DFT results

formula	space group	case	lab value	theory	remark	result
orthorhombic PbPd	Pnma	constrained to the PdSn lattice	-	r2SCAN meta-GGA	-	mean density of states in a window of roughly ±0.4 eV centred on E_F 0.291 states/eV per atom
hexagonal Ir3Ti3Ge2Si	P-62m	-	-	r2SCAN meta-GGA	-	computed VBM–CBM gap 0.00 eV
triclinic C3H6N8O6	P-1	at 1 GPa	-	r2SCAN+D3(BJ)	without LO-TO splitting	highest Γ-point phonon frequency 3618 cm-1
orthorhombic ordered MoS0.5Se1.5	Pmn2_1	-	-	GFN1-xTB (tight binding)	doubtful: it relaxed to a cell whose proportions differ from the given one's by over 8%	average volume per atom 19.6 A^3/atom
CsCl-type PdMn	-	-	a = 3.16 Å (β, CsCl type, approximate)	DFT (PBEsol)	not the ground state	unit cell dimension a 3.069 Å; density 9.268 g/cm^3; ⟨d_NN⟩ 2.658 Å; minimum distance from Mn to its nearest neighbors 2.658 Å; longest Mn–neighbour distance in the first coordination sphere 2.658 Å
triclinic C14H14N4O6	P-1	at 1.5 GPa	-	DFT-LDA	-	computed VBM–CBM gap 1.85 eV
rhombohedral Cd3Pb2Se3Te2	R3m	-	-	SevenNet-0 (machine-learned potential)	-	lowest zone-center optical phonon frequency (negative if imaginary) 12.32 cm-1
orthorhombic Al4NiPt2Ru	Cmmm	under biaxial strain of -2% in the (010) plane	-	r2SCAN meta-GGA	-	average volume per atom 13.2 A^3/atom
tetragonal GaFeV	I4mm	-	-	HSE06 hybrid DFT	-	ΔE_f 0.22 eV atom⁻¹
cubic AlNi	P2_13	-	AlNi (β, Pm-3m): formation enthalpy -118.5 kJ/mol	DFT (PBEsol)	-	ΔE_f -0.65 eV atom⁻¹
orthorhombic TaY3O7	Cmcm	-	-	HSE12s	-	computed VBM–CBM gap 5.35 eV
Ca2MgAsN	P4/mmm	-	-	SevenNet-l3i5 (machine-learned potential)	-	average volume per atom 19.4 A^3/atom
monoclinic La2SiO5	C2/c	under biaxial strain of +3% in the (001) plane	-	r2SCAN meta-GGA	-	longest Si–neighbour distance in the first coordination sphere 1.656 Å; out-of-plane strain normal to (001) -2.382 %
Te	Pm-3m	at 1.5 GPa	Te (rhombic (as listed), metallic) at ambient pressure: density 6.25 g/cm³	r2SCAN meta-GGA	-	unit cell dimension a 3.160 Å; density 6.712 g/cm^3; ⟨d_NN⟩ 3.160 Å
monoclinic NbLaPb2O6	C2/m	-	-	DFT (PBEsol)	-	average electron effective mass 0.36 m₀
HfSnPtSe6	R3	-	-	HSE06+D3	-	computed VBM–CBM gap 1.54 eV
triclinic C4Br4S3	P-1	under biaxial strain of -1.5% in the (010) plane	-	HSE06+D3	doubtful	average electron effective mass 1.72 m₀
tetragonal TaBiO4	I4_1/amd	-	-	HSE06 hybrid DFT	-	average electron effective mass 0.50 m₀
RbSbTe2	R3m	-	-	vdW-DF2	-	lowest zone-center optical phonon frequency (negative if imaginary) 46.52 cm-1
tetragonal GaInNa2Te4	I-42m	-	-	PET-OMAD-S (machine-learned potential)	-	ΔE_f -0.49 eV atom⁻¹
orthorhombic tridymite (SiO2)	C222_1	+1.8% [001]/[100] shear strain	-	PET-OMat-S (machine-learned potential)	-	energy difference ΔE with respect to the unstrained lattice 0.371 meV per atom; shearing stress 0.419 GPa
orthorhombic CoMnSi	Pnma	under biaxial strain of +3% in the (001) plane	-	DFT (PBEsol)	-	longest Si–neighbour distance in the first coordination sphere 2.570 Å; out-of-plane strain normal to (001) -2.260 %
triclinic C18H16Cl2N4Pd	P-1	at 1.5 GPa	-	DD-r2SCANH	-	computed VBM–CBM gap 5.42 eV
tetragonal GePbC	I4_1md	-	-	r2SCAN meta-GGA	-	average volume per atom 20.5 A^3/atom
tetragonal Fe2SrBaO6	P4/mmm	parallel spin alignment	-	r2SCAN meta-GGA	-	maximum local spin moment 3.404 μB
rhombohedral IrBiF6	R-3	-	-	HSE06 hybrid DFT	-	computed VBM–CBM gap 3.52 eV
BaCaTi2O6	Pmm2	-	-	MACE-MPA-0+D3(BJ) (machine-learned potential)	without LO-TO splitting	highest Γ-point phonon frequency 790 cm-1
Ga5N3O3	Pmm2	-	-	DFT (PBEsol)	without LO-TO splitting	highest Γ-point phonon frequency 830 cm-1
InAl2As3	Imm2	+2% uniaxial strain along [001], other dimensions held	-	SevenNet-0 (machine-learned potential)	-	energy difference ΔE with respect to the unstrained lattice 2.589 meV per atom; uniaxial tensile stress (negative in compression) 1.625 GPa
Co5Ir	P4/mmm	-	-	DFT (PBEsol)	-	mean density of states in a window of roughly ±0.2 eV centred on E_F 1.302 states/eV per atom; spin polarization near E_F -39.59 %; maximum local spin moment 1.660 μB
cubic CoTi	Pm-3m	-2.4% [111] uniaxial strain	-	BEEF-vdW	doubtful	net spin moment 0.44 μB/atom
Fe2InSi	P4/mmm	spins ferromagnetic	-	HSE06 hybrid DFT	-	mean density of states in a window of roughly ±0.4 eV centred on E_F 0.369 states/eV per atom; spin polarization near E_F -54.99 %; maximum local spin moment 2.275 μB